Computed values

Crystal & Space group & Case & Method & Remark & Result & expt. \\
\hline
VMnFeSn & F-43m & - & DFT-PBEsol & - & lowest zone-centre optic mode frequency (negative when imaginary) 162.3 1/cm & - \\
V2PdPtGe2 & Pmc21 & - & DFT-HSE06 & not the ground state & maximum local spin moment 2.058 Bohr magnetons & - \\
Bi2VAsO8 & I-4 & on the lattice of Y2VAsO8 & DFT-HSE06 & - & calculated min. direct gap 3.369 eV; median of the energy distribution of optical transitions 7.852 eV & - \\
magnesium orthovanadate (Mg3V2O8) & R-3m & - & DFT-PBEsol & - & atomic volume 11 Å³/atom & - \\
wurtzite ZnS & P63mc & -3% biaxial strain in the (11-20) plane & DFT-HSE06 & - & calculated bandgap energy 3.5 eV & unstrained ZnS (2H, P63mc): band gap 3.91 eV (2 K, gap at Gamma) \\
ScAl3BN5 & R3m & - & DFT-r2SCAN & - & effective mass of electrons 3.57 m0 & - \\
Y3Sc3AsS5 & Cm & - & DFT-r2SCAN & - & lattice parameter a 6.639 Å; lattice constant b 11.53 Å; c lattice constant 6.644 Å; ρ 4.407 g/cm³; average nearest-neighbor distance ⟨dNN⟩ 2.662 Å; angle β between the conventional lattice vectors a and c 109.3 degrees & - \\
HfSiO4 & F-43m & - & TASK & - & calculated min. direct gap 7.633 eV & - \\
Sc4IrCu3 & I4/mmm & I4/mmm ordered phase, 42% dissimilar pairs & DFT-r2SCAN & - & atomic volume 17 Å³/atom & - \\
RhCo3C & Pm-3m & at the lattice parameters of RhCo3N & PBEsol+DMFT & - & calculated bandgap energy 0.0 eV & - \\
VMoTaO6 & P42nm & - & LAK & not the ground state; doubtful & mean density of states in a window of roughly ±0.4 eV centred on EF 0.389 states/eV per atom & - \\
ZrRhGa & P-62m & - & DFT-PBEsol & - & bulk modulus B0 162 GPa & - \\
V6AgSe8 & R-3 & - & DFT-HSE06 & - & calculated bandgap energy 0.0 eV & - \\
Sr2CoGe & R3m & [0001] axis strained uniaxially by +1% & SG4 & doubtful & average Fermi velocity 2.633 10⁵ m/s & - \\
C4H9NO2Se & P-1 & pressurized to 6 GPa & rVV10 & doubtful: the cell isn't fully relaxed & effective mass of electrons 4.86 m0 & - \\
TeO3 & R-3c & -2.4% uniaxial strain along [0001], other dimensions held & DFT-HSE06 & - & average nearest-neighbor distance ⟨dNN⟩ 1.896 Å; d_min(Te–first shell) 1.896 Å; largest Te–ligand distance in the first coordination shell 1.896 Å & - \\
K3RbPbP2 & R3m & - & PET-MAD-S 1.6 (machine-learned potential) & - & lowest zone-centre optic mode frequency (negative when imaginary) -145.7 1/cm & - \\
C5As4 & R3c & - & DFT-HSE06 & - & calculated min. direct gap 2.713 eV & - \\
GdIn4 & P21/m & - & PBEsol+SOC & - & net spin moment 1.4 μB/atom & - \\
SnGeO4 & Cmmm & under biaxial strain of -1.2% in the (100) plane & TPSS & - & effective mass of electrons 0.20 m0 & - \\
Ge7S5Se2 & R-3m & - & DFT-PBEsol & - & atomic volume 20 Å³/atom & - \\
AuPbAs & P213 & - & PET-OMAD-S (machine-learned potential) & - & atomic volume 23 Å³/atom & - \\
FeSi2 & Fm-3m & +1.5% shear strain between [110] and [001] & DFT-r2SCAN & - & average nearest-neighbor distance ⟨dNN⟩ 2.311 Å; d_min(Fe–first shell) 2.311 Å; largest Fe–ligand distance in the first coordination shell 2.316 Å & - \\
RuRhNi2Cu8 & I4/mmm & - & DFT-HSE06 & doubtful & net spin moment 0.3 μB/atom & - \\